Computed values

Crystal, System, Method, Remark, Result
"slab model of the orthorhombic Pca21 Hf0.5Zr0.5O2 (001) surface (free-standing, 6 cation layers)", "polar axis c, Hf and Zr in alternate planes, with 3 H2O taken up on each face per 26 Å² cell, faces named by its polarization as cut", HSE06 on r²SCAN+rVV10 geometries, "not checked against measurements; the film left that phase as it relaxed, and what it became depends on the search; some molecules are loosely bound and turn easily; sensitive to the arrangement of H; the k-mesh can miss a band edge", IP (P⁻ surface) 5.77 eV; electron affinity of the positive polar surface 1.69 eV; calculated band gap (counting any surface states) 5.0 eV
a free-standing (001) film of 3 cation layers cut from polar orthorhombic (Pca21) ZrO2, "polar axis c, bare", r²SCAN+rVV10, the same calculation in HSE06 missed its lab check; it may have no barrier to the lower form; only metastable; the k-mesh can miss a band edge, ionization energy from the bulk VBM at the positive polar surface 6.29 eV; bulk-based ionization potential (IP) of the negative polar face 8.54 eV